Ti4Mn in I4/m | PBEsol | lowest optical phonon frequency at Γ (imaginary shown as negative) 75.97 cm^-1
SrNbAsO2 in P4/mmm | MACE-MPA-0 (machine-learned potential) | lowest optical phonon frequency at Γ (imaginary shown as negative) -225.0 cm^-1
L12 TiPd3 in Pm-3m, +2.4% biaxial strain in the (111) plane, other dimensions held | PBEsol | lowest optical phonon frequency at Γ (imaginary shown as negative) 117.2 cm^-1
Li3RhH6 in C2/m | PET-OMat-S (machine-learned potential) | lowest optical phonon frequency at Γ (imaginary shown as negative) 136.2 cm^-1
TlCu2InCl6 in R-3 | PET-OMat-S (machine-learned potential) | lowest optical phonon frequency at Γ (imaginary shown as negative) 28.02 cm^-1
TiAu2 in P6/mmm | r²SCAN | lowest optical phonon frequency at Γ (imaginary shown as negative) 37.35 cm^-1
BeCu2GeSe4 in I-42m | PET-OMAD-S (machine-learned potential) | lowest optical phonon frequency at Γ (imaginary shown as negative) 83.77 cm^-1
Cd2Hg2SSe3 in P3m1 | PET-OMAD-S (machine-learned potential) | lowest optical phonon frequency at Γ (imaginary shown as negative) 19.69 cm^-1